CuGeLa (space group P6₃/mmc, no. 194); r2SCAN meta-GGA; N(E_F) 0.19 per eV per atom
Rh2Pt8Sn (space group C2/m); r2SCAN meta-GGA; Sn 5p orbital occupancy per atom 2.6; band center ε_5p − E_F of occupied Sn states -5.30 eV
B₃CaPt₆ (space group Cm, no. 8); r2SCAN meta-GGA; Im ε_inter at ħω = 0.5 eV 67; Im ε_inter at ħω = 0.75 eV 72; Im ε_inter at ħω = 1 eV 46; Im ε_inter at ħω = 1.25 eV 38; Im ε_inter at ħω = 1.5 eV 31; Im ε_inter at ħω = 2 eV 21
Zr3RhAl3Ge2 (space group P-62m); r2SCAN meta-GGA; plasma energy ħω_p 2.65 eV; rms Fermi velocity ⟨v_F²⟩^(1/2) 2.86 ×10⁵ m/s; electrical resistivity times electron MFP 24.9 ×10⁻¹⁶ Ω m²; minimum plasma energy ħω_p 1.80 eV; largest principal value of ω_p 2.98 eV; ρ × λ (best axis) 20.3 ×10⁻¹⁶ Ω m²
La3Mg2Sn (space group Cmmm); r2SCAN meta-GGA; closest La–Sn contact distance 3.38 Å; closest La–Mg contact distance 3.41 Å
C₁₆H₁₄Cl₂CuN₄S₂ (space group P2₁/c, no. 14); r2SCAN+rVV10; magnetic polarization J 0.027 T
Al₅Rh₄Zn (space group P4/mmm, no. 123); r2SCAN meta-GGA; K_0 177 GPa
MoBr3 (space group P63/mcm); r2SCAN+U+rVV10; mean Bader atomic volume of molybdenum 15.0 Å³; mean Bader atomic volume of bromine 34.7 Å³
PbPtO4 (space group C2/m); r2SCAN meta-GGA; r²SCAN energy gap without spin-orbit interaction 1.38 eV
LiGd2RhO6 (space group P21/c); HSE06 hybrid DFT; calculated lowest direct bandgap 1.26 eV
Co₂PPd (space group Cmcm, no. 63); r2SCAN meta-GGA; Bader partial charge averaged over Co sites 0.25 e; Bader partial charge averaged over Pd sites -0.15 e; Bader partial charge averaged over P sites -0.36 e
Al₄CaHfNi₂ (space group Amm2, no. 38); r2SCAN meta-GGA; mean atomic volume 16.5 Å³/atom
BaCa(BO3)F (space group Cm); r2SCAN meta-GGA; formation energy relative to the convex hull 7 meV per atom; cohesive energy 6.16 eV per atom; density 4.13 g/cm3
ScFe4P2 (space group P42/mnm); r2SCAN meta-GGA; spectral width of the indefinite-permittivity range 0.00 eV; mean imaginary part of the interband dielectric function from 800 to 2500 nm 39
BrCuErO₆Te₂ (space group P2₁/c, no. 14); r2SCAN meta-GGA; m_e* (DOS) 18 m_e; N_C (300 K) 2e+21 cm⁻³; splitting between the lowest CB and the next like-spin CB 0.00 eV; hole effective mass m_p* 7.0 m_e; m*_DOS,h 9.1 m_e; N_V (300 K) 6.9e+20 cm⁻³
Cl₆Li₂Sn (space group P3̄1m, no. 162); HSE06 hybrid DFT; calculated lowest direct bandgap 4.32 eV; calculated energy gap including spin-orbit interaction 4.31 eV; calculated SOC-corrected minimum direct gap 4.31 eV
Mo₄V₃W (space group P4/mmm, no. 123); r2SCAN meta-GGA; K_0 253 GPa
Ga₃RuY₂ (space group P6₃/mmc, no. 194); r2SCAN meta-GGA; N(E_F) 0.37 per eV per atom
B₂Nb₂Ni₃ (space group Cmmm, no. 65); r2SCAN meta-GGA; plasma energy ħω_p 3.28 eV; rms Fermi velocity ⟨v_F²⟩^(1/2) 2.91 ×10⁵ m/s; electrical resistivity times electron MFP 14.7 ×10⁻¹⁶ Ω m²; minimum plasma energy ħω_p 2.13 eV; largest principal value of ω_p 3.90 eV; ρ × λ (best axis) 11.3 ×10⁻¹⁶ Ω m²
CuO₈P₂SrZn (space group P1̄, no. 2); r2SCAN meta-GGA; slope of E_g versus pressure 7.6 meV/GPa; calculated bandgap volume deformation potential α_V -0.68 eV; calculated direct band gap deformation potential ∂E_g,dir/∂ln V -0.70 eV; normalized volume derivative of the magnetic moment, (V/M)(dM/dV) 0.01; K 89.6 GPa
CuMg₃PtY₃Zn (space group P6̄, no. 174); r2SCAN meta-GGA; main component V_zz of the EFG tensor at Y 4.06 ×10²¹ V/m²; Y-site field-gradient asymmetry parameter 0.06; main component V_zz of the EFG tensor at Mg -0.25 ×10²¹ V/m²; Mg-site field-gradient asymmetry parameter 0.71; size of the Mg NMR quadrupolar coupling C_Q 1.22 MHz; highest-frequency Mg NQR line 0.339 MHz
Ti4TaNi5Sn5 (space group R3m); r2SCAN meta-GGA; Sn 5s orbital occupancy per atom 1.4; band center ε_5s − E_F of occupied Sn states -8.62 eV; Sn 5p orbital occupancy per atom 3.2; band center ε_5p − E_F of occupied Sn states -3.57 eV
AlBi₂Rb₃ (space group Ibam, no. 72); r2SCAN shifted to the HSE06 gap + spin-orbit coupling; long-wavelength limit of the optical refractive index n_∞ 3.17; electronic dielectric constant 10.1; n(589 nm) 3.09; birefringence in the long-wavelength limit 0.265; birefringence at 589 nm 0.652; optical absorption edge at 1 μm⁻¹ (direct transitions only) 0.42 eV
InS₂Y₄ (space group Cmcm, no. 63); r2SCAN+rVV10 (remark: metallic, and in good metals electrons carry most of the heat); Pugh ratio (K/G) 1.90; longitudinal speed of sound 5.10 km/s; transverse wave speed c_T 2.84 km/s; average speed of sound 3.16 km/s; T_D 322 K; minimum lattice thermal conductivity 0.70 W/m·K